Simulation summary

r2SCAN+D3(BJ) run on C26H8Cl2F14N2O4 (space group P-1) (remark: doubtful: two programs disagree under rVV10) finished: b = 10.86 angstrom, c-axis length = 11.32 angstrom
MS2 run on CuAgP2N4 (space group I-4) finished: theoretical minimum vertical band gap = 2.076 eV
DFT (r2SCAN) run on Al2 Mo1 O8 Sb1 (space group Cmmm) (remark: not the ground state) finished: conduction-band effective mass = 1.77 m_0
r2SCAN+D3(BJ) run on ordered SbGaSe1.5Te1.5 (space group P2/m) finished: near-Fermi-level density of states (DOS, window half-width ≈ 0.2 eV) = 0.331 states/eV per atom
DFT (PBEsol) run on Al1 Au6 La2 (space group P-3m1), ε_[0001] = +1.6%, uniaxial (remark: doubtful) finished: elastic strain energy = 1.080 meV atom⁻¹
MACE-MPA-0 (machine-learned potential) run on tetragonal spinel ZnV2O4, under biaxial strain of +2% in the (100) plane finished: elastic strain energy = 6.479 meV atom⁻¹, direction-averaged in-plane stress σip (positive for tension) = 4.556 GPa
BEEF-vdW run on Pd1 Ta4 (space group I4/m), under 2.5 GPa finished: atomic volume = 18 Å³ per atom
DFT (r2SCAN) run on O8 Sr1 V3 (space group P2_1/m) finished: mean first-shell distance ⟨R⟩ for the Sr site = 2.469 angstrom
PBEsol+SOC run on Pt1 Si1 (space group Pmmn) finished: theoretical band gap = 0.0 eV; vs lab value: Pt1 Si1 (B31, Pnma): band gap 0 eV (a metal, no gap)
MACE-MPA-0 (machine-learned potential) run on ordered Cs0.5K0.5InO (space group Cm) finished: GH = 7.86 GPa, E_Hill = 19.93 GPa, polycrystalline Poisson's ratio ν (Hill average) = 0.268, longitudinal wave speed cL in a polycrystal = 2.389 km s⁻¹, polycrystalline transverse sound velocity = 1.344 km s⁻¹, Debye temperature ΘD from the average sound velocity = 147.3 K
PET-OMAD-S+D3(BJ) (machine-learned potential) run on C2H6Hg (space group P2_1/c) finished: atomic volume = 10 Å³ per atom
hybrid DFT (HSE06) run on Ba2SrY3Ag3Sn3 (space group Imm2), +2% biaxial strain in the (100) plane finished: atomic volume = 30 Å³ per atom
HSE06+D3 run on C1 O2 (space group P4_2/mnm), under 4 GPa finished: theoretical band gap = 8.5 eV
hybrid DFT (HSE06) run on Mg2 O6 Sc1 Ta1 (space group R3) finished: conduction-band effective mass = 1.73 m_0
DFT (r2SCAN) run on Cd4 S2 Sn1 Te3 (space group I4mm) finished: near-Fermi-level density of states (DOS, window half-width ≈ 0.2 eV) = 0.161 states/eV per atom
DFT (PBEsol) run on Co2 Ge2 Np1 (space group I4/mmm) finished: atomic volume = 15 Å³ per atom
MS0 run on Mn3 Pb3 Se5 Te1 (space group P3m1) finished: net magnetization = 1.2 μB per atom
DFT-LDA run on CdMnS2 (space group Cm), -1% biaxial strain in the (100) plane finished: net magnetization = 0.0 μB per atom
LDA (VWN) run on NTe (space group Cmcm), started as Cmcm finished: theoretical band gap = 0.0 eV
LAK run on YSc2In2N5 (space group C2/m) (remark: doubtful: it includes the strain energy of another functional's geometry) finished: formation enthalpy = -1.2 eV/atom
DFT (PBEsol) run on As3 B7 N1 P3 (space group R3m) finished: formation enthalpy = -0.1 eV/atom
rVV10 run on Co2 Fe1 Nb1 (space group P4/mmm) (remark: not the ground state) finished: second-order elastic constant C12 = 143.8 GPa, second-order elastic constant C13 = 167.4 GPa, second-order elastic constant C33 = 272.6 GPa, second-order elastic constant C44 = 107.0 GPa, largest single-site spin moment (m_max) = 2.767 μ_B, magnetocrystalline anisotropy energy (positive for an easy axis) = 0.009 meV atom⁻¹
DFT (r2SCAN) run on Ga4Al3PAs6 (space group R3m) finished: formation enthalpy = -0.5 eV/atom
r2SCAN+rVV10 run on WPtSe2Te2 (space group P-3m1) finished: calculated density = 9.130 g/cm³, nearest-neighbor distance averaged over all atoms = 2.621 angstrom, unit-cell parameter a = 3.645 angstrom, c-axis length = 12.52 angstrom, mean W-site bond distance (CN = 6) = 2.743 angstrom